DFT results

| compound | space group | system | method | remark | result | measured |
|---|---|---|---|---|---|---|
| trigonal SrAl2C2 | #164 | -0.5% (0001) biaxial strain | r2SCAN | - | strain normal to the (0001) plane 0.177 % | - |
| trigonal GaAl2As3 | #157 | with the lattice vectors of GaAl2P3 | HSE06 | - | calculated band gap 2.04 eV | - |
| tetragonal Ag2CuSiS4 | #82 | - | PBEsol | - | lowest optical phonon at the zone centre (negative if imaginary) 44.28 cm⁻¹; resistivity from phonons at 300 K (in the basal plane) 126.5 μΩ cm; resistivity from phonons at 300 K (along c) 151.6 μΩ cm; electron-phonon coupling constant λ 0.652; electrons' mean free path at 300 K 1.854 nm | - |
| triclinic Cd2Mg3ZnS6 | #1 | - | MACE-MPA-0 (machine-learned potential) | - | shear modulus (Hill average) 19.71 GPa; Young's modulus (Hill average) 52.97 GPa; Poisson's ratio (Hill average) 0.344; longitudinal speed of sound in a polycrystal 5.037 km/s; transverse speed of sound in a polycrystal 2.460 km/s; elastic Debye temperature 286.8 K | - |
| wurtz-kesterite Ag2ZnSiS4 | - | +3% (010) biaxial strain | HSE06 | - | volume 21.8 Å³/atom | - |
| tetragonal CsLiZnTe2 | #119 | - | PET-OMat-S (machine-learned potential) | - | volume 32.5 Å³/atom | - |
| orthorhombic LaInO3 | - | -2.25% strain along [100], no Poisson relaxation | r2SCAN+D4 | - | mean electronic relative permittivity 4.455; long-wavelength refractive index (mean over directions) 2.111 | - |
| monoclinic Ti2TaW5 | #12 | (001)-plane biaxial strain: +4.5%, cell clamped out of plane | r2SCAN | without LO-TO splitting | highest zone-center phonon frequency 265 cm-1 | - |
| hexagonal RbZnSb | #187 | - | PBEsol | - | mean electron effective mass 0.05 m_e | - |
| orthorhombic Cd3Zn2Al | #65 | - | PBEsol | - | volume 18.7 Å³/atom | - |
| monoclinic GeSSe | #11 | - | rev-vdW-DF2 | - | volume 21.7 Å³/atom | - |
| trigonal Ga2AlP2As | #164 | at p = 6 GPa | r2SCAN | - | volume 16.3 Å³/atom | - |
| tetragonal Ca4SnAs | #123 | - | r2SCAN+D3(BJ) | - | formation energy -0.93 eV/atom | - |
| rhombohedral Zn2In3GaO8 | #166 | - | PBEsol | - | lowest optical phonon at the zone centre (negative if imaginary) 76.99 cm⁻¹; mean electronic relative permittivity 4.699; mean lattice thermal conductivity at 300 K 13.39 W/(m K); lattice thermal conductivity across the c axis at 300 K 13.11 W/(m K); lattice thermal conductivity along the c axis at 300 K 13.94 W/(m K); mean lattice thermal conductivity at 300 K with a single isotope of each element 13.49 W/(m K) | - |
| Hf2InS | R3m | on the lattice of Ti2InS | PBEsol | - | phonon-limited resistivity at 300 K 26.6 μΩ cm | - |
| tetragonal VIr2Zn | #123 | at p = 8 GPa | LDA | - | volume 12.9 Å³/atom | - |
| Mg2Co3Ga | R-3m | -2% biaxial strain in the (0001) plane | r2SCAN | - | lowest optical phonon at the zone centre (negative if imaginary) 147.9 cm⁻¹ | - |
| SrAg2Ga | R-3m | +0.8% uniaxial strain along [1-100] | SevenNet-0 (machine-learned potential) | - | lowest optical phonon at the zone centre (negative if imaginary) 54.11 cm⁻¹ | - |
| cubic MgZrIrIn | #216 | -1.5% axial strain in the [110] direction | r2SCAN | - | volume 17.9 Å³/atom | - |
| Y2O2S | C2/c | - | HSE06 | - | calculated smallest direct gap 4.376 eV | - |
| MnFeIr2 | I-4m2 | - | HSE06 | - | formation energy -0.13 eV/atom | - |
| orthorhombic GeAsSe | #52 | +2.25% axial strain in the [010] direction | r2SCAN+D3(BJ) | - | lowest optical phonon at the zone centre (negative if imaginary) 22.70 cm⁻¹ | - |
| monoclinic Hg6S3SeTe2 | #12 | - | LDA | doubtful: it includes the strain energy of another functional's geometry | formation energy -0.24 eV/atom | - |
| orthorhombic Rb2Ag2TiSe4 | #21 | - | r2SCAN | - | volume 29.3 Å³/atom | - |
| tetragonal Ba2AuTlO4 | #123 | with the lattice vectors of Ba2AuInO4 | rMGGAC | - | median energy of the optical transitions 6.821 eV | - |
| rhombohedral TaZrC2 | #160 | with the lattice vectors of TaNbC2 | PBEsol | - | resistivity times mean free path, ρλ (in the basal plane) 10.10 10⁻¹⁶ Ω m²; resistivity times mean free path, ρλ (along c) 20.72 10⁻¹⁶ Ω m² | - |
| cubic WSe3 | #204 | - | PBEsol | - | volume 21.7 Å³/atom | - |
| rhombohedral ordered Mg0.8Zn0.2O | #166 | -1.6% (0001) biaxial strain | PBEsol | without LO-TO splitting | highest zone-center phonon frequency 687 cm-1 | - |
| tetragonal Cs2Li2SeTe | #99 | - | PBEsol | - | bulk modulus 19 GPa | - |
| orthorhombic ScPt2Cd | #69 | - | HSE06 | - | volume 17.0 Å³/atom | - |
| hexagonal LaAgCuZn3 | #187 | - | PET-MAD-S 1.6 (machine-learned potential) | - | volume 17.8 Å³/atom | - |
| w-BN | #186 | [1-100]–[11-20] shear strain: +2.25% | HSE06 | - | calculated band gap 6.43 eV | unstrained BN (h-BN, P63/mmc): band gap = 5.9 eV (approximate) |